Simulation summary

According to DFT-r2SCAN, NaCa$_2$HSiO$_4$ (P2$_1$, #4) has a formation energy of -2.58 eV per atom.
At the DFT-HSE06 level, Rb$_2$SrGe$_4$ (rubidium strontium germanide) (R3m, #160) shows a volume of 32.3 Å³ per atom.
At the r2SCAN+rVV10 level, TlUS$_3$ (thallium uranium sulfide) (R$\bar{3}$, #148) shows a density of 6.12 g/cm³, an energy above competing phases of 41 meV/atom and a cohesive energy of 4.73 eV/atom.
At the DFT-r2SCAN level, Y2IrGe4 (Amm2) shows a density of 7.73 g/cm³, a cohesive energy of 5.11 eV/atom and a states at Fermi level of 0.53 per eV per atom.